DFT results

At the DFT (PBEsol) level, Mg₂SnGeN₄ in No. 7 shows a mean electron effective mass of 0.20 m_e. According to DFT (PBE), K₃As₅O₉ in No. 157 has a mean electron effective mass of 0.67 m_e. At the DFT (PBE) level, AgLi₃Se₂ in No. 67 shows a mean electron effective mass of 0.36 m_e. According to RPBE, BaSrHf₂O₆ in No. 123 has a mean electron effective mass of 0.48 m_e. According to DFT (PBE), Li₂MnCl₄ in No. 69 ((001) biaxial strain, ε = +1.5%) (remark: doubtful) has a mean electron effective mass of 8.12 m_e. At the PBE+D3(BJ) level, Sn₃S₅Se in No. 156 (uniaxial [11-20] strain of +1%) shows a mean electron effective mass of 0.37 m_e. According to DFT (PBE), lead zirconium oxide in No. 87 has a mean electron effective mass of 0.43 m_e. According to rev-vdW-DF2, an ultrathin sheet of Ge₄SSeTe₂ (ε_biax = +1% in plane) has a mean electron effective mass of 0.20 m_e. At the DFT (PBE) level, ScAl₂N₃ in No. 8 (in the GaAl₂N₃ lattice) (remark: doubtful) shows a mean electron effective mass of 1.61 m_e. According to DFT (PBE), an ultrathin sheet of Sb₂SeTe₂ (uniaxial strain ε_xx = +1%, x ∥ shortest lattice vector) has a mean electron effective mass of 0.10 m_e. At the DFT (PBEsol) level, RbPbI2Br in Pmmm (at 6 GPa) shows a mean electron effective mass of 0.24 m_e. At the mBJ level, PbAs₂S₄ in No. 62 shows a mean electron effective mass of 0.35 m_e.